Computed values

1. Cs2AcBiS4 (No. 10): r2SCAN+rVV10 conduction-band effective mass along b 0.19 m_e, electron effective mass along an axis tilted 7 degrees from [101] 0.70 m_e, [10−1]-direction electron mass 2.3 m_e
2. Na3CuCl6 (R-3m): r2SCAN+rVV10 m_e* in the ab plane 0.94 m_e, effective electron mass in the c direction 0.84 m_e